The C_O defect in orthorhombic HfO2 [Pca21] (net charge +2, oxygen site of coordination number 4, defect symmetry C1) was studied in RPBE at r2SCAN's lattice, where its mean C–O distance (defect C to 2 O neighbours) equals 1.503 Å.
C on O's site next to Y on Zr's site in monoclinic ZrO2 [P21/c] (charge +2, at a 3-fold site of O, C1 symmetry) was studied in DFT-r2SCAN, where its mean C–O distance (defect C to 2 O neighbours) equals 1.390 Å and its net spin magnetic moment equals 1 μB.